Calculated properties

Calculations on the gas-phase reaction Ni(acac)2 → Ni(acac) + acac (acac: acetylacetonate) with optB88-vdW//PBE0-D3(BJ) (remark: not checked against measurements; a ground state's spin is unsure) yield a reaction enthalpy at 298 K of 385.7 kJ mol⁻¹.
With DFT (r2SCAN), we obtain for one impact of a neutral 6.8 eV Xe atom on pristine platinum (111) surface (incident at 30° from the normal, on a line that passes 2.00 Å from Pt at the top and 1.15 Å from Pt at the top, slab at 0 K, at the moment of the greatest force on the projectile) (remark: not checked against measurements; one trajectory, not a mean) a potential energy with respect to the substrate at rest and the projectile at infinite separation of 3.64 eV.